Ba2YFe3O8 in P4/mmm, (101) surface, ending in O over YFeO, from the bulk band edges by r2SCAN+U → E_vac − E_VBM 4.42 eV